When the reaction CH3CNHCH2* → CH3CNHCH* + H* on Ru(10-15) is calculated with rev-vdW-DF2 (remark: this method missed its lab check), the activation barrier from the adsorbed reactant is 0.51 eV.